clean Al(111) single-crystal surface, ordered monolayer of the thiol C12H23F3S (R-SH → RS* + ½ H2, R = 12,12,12-trifluorododecyl), molecules packed at 4.15 per nm², 2 to a cell; rev-vdW-DF2 (remark: not checked against measurements); work function of the surface without the monolayer: 4.23 eV